r²SCAN run on intermetallic La2TaNb3Ir4 in C222, orthorhombic finished: mean atomic volume = 21.3 Å³ per atom
PBEsol run on intermetallic TiVW in P3m1, trigonal finished: elastic Debye temperature θ_D = 339.0 K